When Cs2Sc3O2N2 in P-3m1 is calculated with r2SCAN+rVV10, the mass density is 2.74 g/cm³, the ΔE vs. competing phases is 51 meV/atom, the E_coh per atom is 5.55 eV per atom and the total DOS at the Fermi energy is 0.20 per eV per atom. We ran r²SCAN on the (001) surface of Rb3GdMgHfO6 in C2 and found that its IP is 1.2 eV. We ran r²SCAN on the (101) surface plane of HgAg2SiO4 in I-4, No. 82 and found that its specific surface energy is 0.5 J/m². We ran RPBE on the (001) surface plane of Mn31LiSi8B12 in Pm, No. 6 and found that its RPBE adsorption energy of N is -1.04 eV. When Sr5Ge2Po2 in Cmce, No. 64 is calculated with r²SCAN, the net magnetic moment μ is 0.0 μB/atom. When the (110) surface of Y2MgCu2 in P4/mbm is calculated with r²SCAN, the workfunction is 3.5 eV. We ran r²SCAN on Pt4In3Ga in P21/m and found that its net magnetic moment μ is 0.0 μB/atom. When Mo16N21 in P-62m, No. 189 is calculated with r²SCAN, the mass density is 8.10 g/cm³, the E_coh per atom is 5.67 eV per atom and the total DOS at the Fermi energy is 0.17 per eV per atom. We ran r²SCAN on K2Pt8Zn in R-3m and found that its mass density is 14.58 g/cm³, its E_coh per atom is 4.66 eV per atom and its total DOS at the Fermi energy is 0.52 per eV per atom. We ran HSE on Mg5Rb6Br2Cl14 in I4mm, No. 107 and found that its calculated lowest direct bandgap is 5.69 eV. We ran r²SCAN on Nb4Hf3N8 in P63/mmc, No. 194 and found that its mass density is 9.86 g/cm³, its ΔE vs. competing phases is -36 meV/atom and its E_coh per atom is 7.17 eV per atom. When Bi5As11O23 in P1, No. 1 is calculated with r²SCAN, the bulk modulus is 21 GPa.